Simulation summary

## Rb₄PuF₁₀ (space group P4/m, #83)
r2SCAN meta-GGA results
nearest-neighbour spacing d(F–F): 1.99 Å
nearest-neighbour Pu–F distance: 2.18 Å
nearest-neighbour Rb–F distance: 2.76 Å

## Ca2CuTcO6 (space group P21/c)
r2SCAN+U results
nearest-neighbour Tc–O distance: 1.85 Å
nearest-neighbour Cu–O distance: 1.94 Å
nearest-neighbour Ca–O distance: 2.31 Å

## Ge₂BrF₄ (space group C2, #5)
r2SCAN+rVV10 results
nearest-neighbour Ge–F distance: 1.77 Å
nearest-neighbour Ge–Br distance: 2.51 Å

## Y3NiIn3Si2 (space group P-62m)
r2SCAN meta-GGA results
nearest-neighbour Ni–In distance: 2.74 Å
nearest-neighbour In–Si distance: 2.78 Å
nearest-neighbour Y–Ni distance: 2.91 Å

## Ca3MnN3 (space group P63/m)
r2SCAN meta-GGA results
nearest-neighbour Mn–N distance: 1.77 Å
nearest-neighbour Ca–N distance: 2.42 Å

## SrHfPd₂ (space group P4/mmm, #123)
r2SCAN meta-GGA results
nearest-neighbour Hf–Pd distance: 2.80 Å
nearest-neighbour Sr–Pd distance: 3.34 Å

## CuAu₃ (space group P4/mmm, #123)
r2SCAN meta-GGA results
nearest-neighbour Cu–Au distance: 2.68 Å
nearest-neighbour spacing d(Au–Au): 2.88 Å

## Tl₄TmBi₃S₈ (space group R3̄m, #166)
r2SCAN+rVV10 results
nearest-neighbour Tm–S distance: 2.73 Å
nearest-neighbour Bi–S distance: 2.83 Å
nearest-neighbour Tl–S distance: 3.15 Å

## Ba₆GaSi₂ (space group Immm, #71)
r2SCAN meta-GGA results
nearest-neighbour spacing d(Si–Si): 2.45 Å
nearest-neighbour Ba–Si distance: 3.27 Å
nearest-neighbour Ba–Ga distance: 3.53 Å

## Ti2NbIn (space group Cmcm)
r2SCAN meta-GGA results
nearest-neighbour Ti–Nb distance: 2.74 Å
nearest-neighbour Ti–In distance: 2.84 Å

## MgAg₃Au₂ (space group R32, #155)
r2SCAN meta-GGA results
nearest-neighbour spacing d(Ag–Ag): 2.86 Å
nearest-neighbour Mg–Au distance: 2.89 Å

## SrGdAuTe₃ (space group Cmcm, #63)
r2SCAN+rVV10 results
nearest-neighbour Au–Te distance: 2.75 Å
nearest-neighbour Gd–Te distance: 3.12 Å
nearest-neighbour Sr–Te distance: 3.37 Å

## RbZrS₂F (space group P2₁/m, #11)
r2SCAN+rVV10 results
nearest-neighbour Zr–F distance: 2.00 Å
nearest-neighbour Zr–S distance: 2.52 Å
nearest-neighbour Rb–F distance: 2.70 Å

## LiU₂O₆ (space group Pnn2, #34)
r2SCAN+U results
nearest-neighbour Li–O distance: 2.06 Å
nearest-neighbour U–O distance: 2.07 Å

## Hf5VSi4 (space group P4/m)
r2SCAN meta-GGA results
nearest-neighbour spacing d(Si–Si): 2.43 Å
nearest-neighbour V–Si distance: 2.67 Å
nearest-neighbour Hf–Si distance: 2.68 Å

## Al₂VO₄(OH)₃ (space group C2/m, #12)
r2SCAN meta-GGA results
nearest-neighbour O–H distance: 0.96 Å
nearest-neighbour V–O distance: 1.69 Å
nearest-neighbour Al–O distance: 1.77 Å

## Tl3La2TbS6 (space group C2/m)
r2SCAN+rVV10 results
nearest-neighbour Tb–S distance: 2.77 Å
nearest-neighbour La–S distance: 2.88 Å
nearest-neighbour Tl–S distance: 3.21 Å

## K₂CuCr₂O₈·2H₂O (space group P1̄, #2)
r2SCAN meta-GGA results
nearest-neighbour O–H distance: 0.99 Å
nearest-neighbour Cr–O distance: 1.61 Å
nearest-neighbour Cu–O distance: 1.94 Å
nearest-neighbour K–O distance: 2.68 Å

## ScMgZn₃ (space group Cmcm, #63)
r2SCAN meta-GGA results
nearest-neighbour spacing d(Zn–Zn): 2.47 Å
nearest-neighbour Mg–Zn distance: 2.83 Å
nearest-neighbour Sc–Zn distance: 2.94 Å

## BaCeW₂N₆ (space group Amm2, #38)
r2SCAN meta-GGA results
nearest-neighbour W–N distance: 1.78 Å
nearest-neighbour Ce–N distance: 2.29 Å
nearest-neighbour Ba–N distance: 2.71 Å

## double perovskite Ba₂DyReO₆
r2SCAN meta-GGA results
nearest-neighbour Re–O distance: 1.96 Å
nearest-neighbour Dy–O distance: 2.23 Å
nearest-neighbour Ba–O distance: 2.97 Å

## LaGaAl₃ (space group I4mm, #107)
r2SCAN meta-GGA results
nearest-neighbour Ga–Al distance: 2.54 Å
nearest-neighbour La–Ga distance: 3.30 Å

## Mg₂Fe₃O₈ (space group C2/m, #12)
r2SCAN+U results
nearest-neighbour Fe–O distance: 1.84 Å
nearest-neighbour Mg–O distance: 2.06 Å

## TaCo₂Ir (space group P4/mmm, #123)
r2SCAN meta-GGA results
nearest-neighbour Co–Ir distance: 2.63 Å
nearest-neighbour Ta–Co distance: 2.63 Å

## ordered Mg₀.₅Cd₀.₅In₂Se₄ (space group R3m, #160)
r2SCAN+rVV10 results
nearest-neighbour Cd–Se distance: 2.60 Å
nearest-neighbour In–Se distance: 2.62 Å
nearest-neighbour Mg–Se distance: 2.67 Å

## Hf₃NiRhPdAl₃ (space group P6̄, #174)
r2SCAN meta-GGA results
nearest-neighbour Ni–Al distance: 2.44 Å
nearest-neighbour Hf–Rh distance: 2.72 Å
nearest-neighbour Pd–Al distance: 2.72 Å

## LaCoCuGa₂ (space group P4/nmm, #129)
r2SCAN meta-GGA results
nearest-neighbour Co–Ga distance: 2.38 Å
nearest-neighbour Cu–Ga distance: 2.55 Å
nearest-neighbour La–Cu distance: 3.14 Å

## Mg₂Ag₇ZnSb₂ (space group Cmmm, #65)
r2SCAN meta-GGA results
nearest-neighbour spacing d(Ag–Ag): 2.84 Å
nearest-neighbour Ag–Zn distance: 2.85 Å
nearest-neighbour Mg–Ag distance: 2.86 Å
nearest-neighbour Ag–Sb distance: 2.89 Å

## Hf₂CuIn (space group P4/mmm, #123)
r2SCAN meta-GGA results
nearest-neighbour Hf–Cu distance: 2.80 Å
nearest-neighbour spacing d(In–In): 3.09 Å

## Ca2Sn3 (space group Cmce)
r2SCAN meta-GGA results
nearest-neighbour spacing d(Sn–Sn): 2.93 Å
nearest-neighbour Ca–Sn distance: 3.25 Å

## SrPd₁₁Si (space group C2/m, #12)
r2SCAN meta-GGA results
nearest-neighbour Pd–Si distance: 2.35 Å
nearest-neighbour spacing d(Pd–Pd): 2.59 Å
nearest-neighbour Sr–Pd distance: 3.22 Å

## V₂RhGe (space group P2₁/m, #11)
r2SCAN meta-GGA results
nearest-neighbour V–Ge distance: 2.57 Å
nearest-neighbour Rh–Ge distance: 2.58 Å
nearest-neighbour spacing d(V–V): 2.58 Å